First-principles data

Crystal	System	Method	Remark	Result
AlAs (aluminum arsenide)	Mg(Al)	r2SCAN with HSE06 band edges + a polaron self-interaction correction	may be too deep; this method missed its lab check	(−/0) acceptor level above the valence band 0.30 eV; (−/0) acceptor level below the conduction band 1.79 eV
monoclinic HfO₂	Mg(Hf)-v(O), lowest-energy configuration for each charge state	DD-r2SCAN	a doubtful electronic state; its two charges lie on unlike sites or axes; not checked against measurements	(−/0) acceptor level above the valence band 4.87 eV; ∂(ε(0/-1) − E_VBM)/∂P 10 meV/GPa; pressure coefficient of EC − ε(0/-1) -3 meV/GPa